{"compound": "Cd3PbS2Te2", "space_group": "Pm", "system": "on the lattice of Cd3HgS2Te2", "method": "hybrid DFT (HSE06)", "average nearest-neighbor distance ⟨dNN⟩ [Å]": 2.665, "avg. NN distance at the Pb site (4 neighbors) [Å]": 2.938}
{"compound": "ZrCo4Cu", "space_group": "F-43m", "system": "spins tetrahedral", "method": "DFT (PBEsol)", "average nearest-neighbor distance ⟨dNN⟩ [Å]": 2.474}
{"compound": "HfPtS2Se2", "space_group": "Cm", "system": "on the lattice of HfSnS2Se2", "method": "rVV10", "average nearest-neighbor distance ⟨dNN⟩ [Å]": 2.548, "avg. NN distance at the Pt site (6 neighbors) [Å]": 2.554}
{"compound": "GdMnRuGe2", "space_group": "I-4m2", "system": "+3% biaxial strain in the (001) plane, other dimensions held", "method": "DFT (PBEsol)", "average nearest-neighbor distance ⟨dNN⟩ [Å]": 2.610, "smallest first-neighbour distance of gadolinium [Å]": 3.195, "maximum distance from Gd to its first-shell neighbors [Å]": 3.355}